Simulation summary

We ran r2SCAN on an O atom (bonded to 1 In and 3 Zn; 3.32 Å from the defect) at an O vacancy (charge +2; the missing O was bonded to 4 Zn; nearest metals Zn at 1.8 Å, Zn at 1.9 Å, Zn at 2.0 Å, Zn at 2.1 Å and Zn at 3.0 Å) in amorphous In-Zn oxide (In:Zn = 1:3) (remark: not checked against measurements; a learned potential made the glass; without the cell's charged background, about 0.2 eV higher per unit of positive charge; with the core hole its sign may differ) and found that its initial-state O 1s core-level shift (CLS) from the mean O binding energy in the defect-free film is 0.30 eV and its initial-state O 1s core-level shift (CLS) from the same atom's binding energy in the pristine structure is 0.21 eV. When wurtzite ZnO with 8.33% Na and 8.33% Sc on the cation sublattice (zero stress, single Zn40Na4Sc4O48 SQS, lowest-energy unconstrained switching path found, 48 f.u. reversed) is calculated with HSE06 on r2SCAN+rVV10 geometries (remark: not checked against measurements; its saddle is one of uniform reversal), the transition-state energy for polarization switching, relative to the initial polar state is 69.7 meV per formula unit. We ran rev-vdW-DF2//r2SCAN+rVV10 on the removal of one surface atom as SiCl3(g) on H-passivated 4H-SiC(0001), one H on each outermost Si, after 6.1 HCl per nm² have been taken up (simulation cell with a 0.98 nm² cross-section parallel to the surface) (remark: not checked against measurements; a rebuilt layer, which a real surface needn't reach; an upper bound; on the hexagonally stacked one of this polytype's two terraces) and found that its removal energy of the most easily removed site found, with surface species providing any ligands is 3.76 eV. When a Pt interstitial (Pt_i) in aluminum antimonide is calculated with r2SCAN+rVV10, the nearest-neighbor Pt-Al distance (charge state -2) is 2.42 Å. We ran ωB97M-V/SMD//B3LYP-D4 on the aqueous oxidation of the Ge-H bond of GeH(GeH3)2-H (a cluster model of germanium) by Br2 (3 further explicit waters, etchant at 1 mol/L, one-step oxidation) (remark: this method missed its lab check; no saddle was found, so a constrained structure stands in for it) and found that its electronic energy of the transition state relative to the separated reactants (Ge-Br forms, H-Br forms, Ge-H breaks and Br-Br breaks) is -16.7 kJ/mol. When the gas-phase protolysis RuHCl(CO)3 + H2 → RuH2(CO)3 + HCl is calculated with collision-limit rate theory on ωB97M-V//ωB97X-D3(BJ) (remark: this method missed its lab check on rates; no saddle was found, and the real rate may be far lower), the log10 rate constant (upper bound, cm3 molecule-1 s-1, 100 °C, high-P limit) is -19.1, the log10 rate constant (upper bound, cm3 molecule-1 s-1, 200 °C, high-P limit) is -16.7, the log10 rate constant (upper bound, cm3 molecule-1 s-1, 300 °C, high-P limit) is -15.1 and the log10 rate constant (upper bound, cm3 molecule-1 s-1, 400 °C, high-P limit) is -14.0. When a F-for-O substitution next to a Lu-for-Hf substitution (F_O–Lu_Hf) in monoclinic hafnium oxide (space group P2_1/c) (charge +1, spin 1/2, on the O site with 3 Hf at a mean 2.08 Å, about C1 symmetry, nucleus: O with 3 Hf at 2.06 to 2.17 Å, 2.52 Å from the atom with the most spin) is calculated with r2SCAN on HSE06 geometries (remark: in a test radical the isotropic part was over 25% off the all-electron value), the isotropic ¹⁷O hyperfine constant A_iso is -35.2 MHz and the axial component of the ¹⁷O hyperfine tensor, (A∥ − A_iso)/2 is -31.3 MHz. We ran r2SCAN+rVV10 on the reaction B-O-H* + AlMe3 → B-O-AlMe2* + CH4 (next cycle's ligand exchange; following O-H* + BCl3 → O-BCl2* + HCl and then O-BCl2* + H2O → O-BCl(OH)* + HCl and then O-BCl(OH)* + H2O → O-B(OH)2* + HCl; the grafted B is bonded to one O of the surface) on α-cristobalite SiO2(101) with 4.9 single silanols per nm² (1.63 nm² cell) (remark: other bonds change too) and found that its highest occupied level of the slab relative to the vacuum level after the reaction and removal of any gaseous product is -6.38 eV, its energy of the slab's lowest unoccupied state relative to the vacuum level after reaction and removal of any gas-phase product is -1.61 eV and its change in outward dipole moment per cell from the pre-reaction to the post-reaction surface (any gaseous product removed) is -0.19 e Å. When the IrCl2 + SiCl4 abstraction channel of the gas-phase IrCl3 + SiCl3 reaction is calculated with ωB97X-D3(BJ), the entropy of reaction at 298 K and 1 bar is -44.6 J/(mol K) and the change in zero-point energy on reaction is 2.6 kJ/mol. When an O atom (of a hydroxyl; neighbours Zn at 2.05 Å (which has 4 O), Ga at 2.08 Å (5 O), Zn at 2.15 Å (4 O); H at 0.978 Å; 0.98 Å from the defect) at interstitial H (charge +1; as a hydroxyl; nearest metals Zn at 2.4 Å, Ga at 2.4 Å, Zn at 2.4 Å, Ga at 2.6 Å and Zn at 3.0 Å) in amorphous Ga-Zn oxide (Ga:Zn = 1:1) (1 eV broadening, energy scale calibrated to ZnO's measured peak) is calculated with r2SCAN with a full core hole (remark: such values missed their lab check; a learned potential made the glass), the O K-edge absorption onset at a cross section of 0.25 Mb is 534.01 eV, the E_centroid (O K-edge XAS, 528–548 eV) is 539.16 eV and the energy of the absorption maximum in the single-peaked O K-edge spectrum is 536.5 eV. We ran rev-vdW-DF2 on an ordered monolayer of the thiol C4H10S (R-SH → RS* + ½ H2, R = butyl) on pristine (100) face of ZrN (remark: not checked against measurements; a small difference, which magnifies errors) and found that its grafting energy per additional molecule between grafting densities of 3.18 and 3.82 nm⁻² (negative = favourable) is -2.1 eV and its grafting energy per additional molecule between grafting densities of 3.82 and 4.77 nm⁻² (negative = favourable) is -2.1 eV. We ran r2SCAN+rVV10 on the band of the antisymmetric Mo-C stretch of C bonded to Mo and O (mixed with the skeletal bend at C bonded to Mo and O; 2 modes per cell) at the reacting site after the step Mo(CO)6 → Mo(CO)5* + CO* on bare W(110) (1.1 nm² cell) (remark: the product may have lower forms) and found that its d_avg of the bonds involved in the stretching mode is 2.038 Å, its Cartesian IFC between the bonded atoms in the bond direction is 6.6 eV/Å² and its contribution of the assigned motion to the band is 39 %. When an ordered monolayer of the thiol C7H8S (R-SH → RS* + H*, R = benzyl, H* on a surface anion) on uncovered (110) surface of TiO2 with the rutile structure (molecular coverage 2.61 nm⁻², 1 per periodic cell) is calculated with r2SCAN+rVV10 on rev-vdW-DF2 geometries (remark: this kind of calculation missed its lab check; sensitive to the slab's thickness; such changes were mostly too negative), the ΔWF upon coating (vacuum-level offset, band bending not included) is -0.52 eV. When an In atom (bonded to 5 O; 3.59 Å from the defect) at an O vacancy holding two H (charge 0; as two H on metals; the missing O was bonded to 2 Ga and 1 Zn; nearest metals Ga at 1.7 Å, Zn at 2.6 Å, Ga at 2.6 Å, Ga at 3.1 Å and Ga at 3.1 Å) in amorphous indium gallium zinc oxide with an atomic ratio of In:Ga:Zn = 1:2:1 is calculated with HSE06 on r2SCAN geometries (remark: such values missed their lab check, which had only other elements; a learned potential made the glass; includes a lasting rearrangement of the glass), the ¹¹⁵In C_Q is -119 MHz. We ran rev-vdW-DF2 on decomposition of adsorbed CH3NH2 to adsorbed CH3 and adsorbed NH2 on Al/Ru-terminated RuAl(110) (remark: this method missed its lab check) and found that its reaction barrier measured from the adsorbed reactant is 2.08 eV and its TS energy vs. gas-phase reactant is 0.84 eV. When nickel at the coincidence-lattice interface of molybdenum (110) with the nitrogen-terminated (0001) face of WC-type TaN (one impurity atom per 1.05 nm², near-coincidence match of 15:14 surface cells, in-plane rotation 0.4°, misfit accommodated by straining TaN 1.4% and -0.7%) is calculated with PBEsol (remark: the same calculation in r2SCAN missed its lab check; an idealized interface, with no sites tried inside the TaN; the fracture surfaces are metastable), the Rice-Wang change in cleavage work per impurity atom (negative when embrittling), impurity left on the Mo side of the cleaved interface is -0.81 eV. When the reaction H2* → 2 H* on Si-terminated PtSi(011) (axes b < a < c) precovered with 11.4 F per nm² (1.58 nm² of surface per periodic cell) is calculated with harmonic transition-state theory on optB88-vdW//rev-vdW-DF2 (remark: the same calculation in rev-vdW-DF2 missed its lab check on clean surfaces' barriers; the layer has a lower arrangement that the search missed; the surface itself rearranges; counts from the reactant's rearranged layer; the search may have missed a lower arrangement of the layer; may include a further rebuilding of the surface; the layer is metastable), the base-10 logarithm of the reaction probability per incident gas molecule at 300 °C, if not blocked by the layer is -14.7. When Au at the Σ9 (221)[1-10] symmetric tilt grain boundary in bcc Mo (one solute atom per 0.89 nm²) is calculated with r2SCAN (remark: not checked against measurements), the surface segregation energy from a substitutional site in bulk Mo, solute at its most stable site on either fracture surface (negative if bound) is -2.42 eV. When an Al-for-Ga substitution next to a Cd-for-Ga substitution (Al_Ga–Cd_Ga) in gallium nitride (charge 0, spin 1/2, about Cs symmetry, nucleus: Ga with 4 N at 1.92 to 1.96 Å, 5.16 Å from the atom with the most spin, mean of 2 alike) is calculated with r2SCAN on HSE06 geometries, the e²qQ/h for ⁶⁹Ga is -7.11 MHz and the site spin magnetisation (Voronoi-cell integration) is 0.002 electrons. When the gas-phase conversion of Ti(NH2)Br3 to Ti(NH2)2Br2 via protonolysis by NH3 with release of HBr is calculated with ωB97M-V//ωB97X-D3(BJ) (remark: this method missed its lab check on transition metals' reaction enthalpies), the ΔHr(T = 298 K) is 59.9 kJ/mol, the reaction Gibbs free energy (T = 100 °C, p = 1 bar) is 64.3 kJ/mol, the reaction Gibbs free energy (T = 200 °C, p = 1 bar) is 64.6 kJ/mol, the reaction Gibbs free energy (T = 300 °C, p = 1 bar) is 64.6 kJ/mol and the reaction Gibbs free energy (T = 400 °C, p = 1 bar) is 64.4 kJ/mol. We ran HSE06 on r2SCAN geometries on an O atom (bonded to 3 In; 2.71 Å from the defect) at an O vacancy holding one H (charge -1; as H on metal; the missing O was bonded to 4 In; nearest metals In at 1.9 Å, In at 2.2 Å, In at 2.4 Å, In at 2.4 Å and In at 3.4 Å) in amorphous form of In2O3 (remark: such values missed their lab check; a learned potential made the glass; it may ionize in a larger cell; metals trap two of the electrons, and in HSE06 such forms are almost never as stable as charge +1; includes a lasting rearrangement of the glass) and found that its ¹⁷O quadrupole coupling C_Q (eQV_zz/h) is 5.18 MHz. We ran PBEsol on Co-segregated Ir(111)/TiN(001) coincidence interface (one impurity atom per 1.02 nm², near-coincidence match of 16:11 surface cells, in-plane rotation 4.3°, misfit accommodated by straining TiN 3.6% and 0.3%) (remark: the same calculation in r2SCAN missed its lab check; an idealized interface, with no sites tried inside the TiN) and found that its Rice-Wang change in cleavage work per impurity atom (negative when embrittling), impurity left on the Ir side of the cleaved interface is 0.02 eV. We ran r2SCAN+rVV10 on a wurtzite Al0.67Sc0.33N(0001) film sandwiched between Ti-terminated TiN(111) electrodes under short-circuit conditions (8 cation planes thick, ordered alloy with zigzag chains of the rarer cation, rock-salt TiN strained to fit the film, abrupt single-domain model, with Sc in place of all the outermost cations at its top interface, polarized away from the top interface, planes counted from the interface that the polarization points away from) (remark: not checked against measurements; the electrode is strained by up to 5.6%) and found that its cation–anion polar displacement along the film normal in cation plane 7 is 0.56 Å and its cation–anion polar displacement along the film normal in cation plane 8 is 0.60 Å. We ran RPBE//rev-vdW-DF2 on CH2C(O)CHC(CH)O on Rh(100) (remark: the same calculation in rev-vdW-DF2 missed its lab check) and found that its energy of formation from CH4(g), H2O(g) and H2(g) is 7.28 eV.